{"formula": "NaCl-type HgS", "experiment": "HgS (red, P3121): formation enthalpy = -58.6 kJ/mol, or -0.304 eV/atom (298 K)", "xc": "HSE06+D3(BJ)", "heat of formation [eV atom⁻¹]": -0.15}